Within PBEsol, scheelite-type sodium perrhenate (+1.2% biaxial strain in the (001) plane) is found to have a lowest optical phonon at the zone centre (negative if imaginary) of 78.11 cm⁻¹.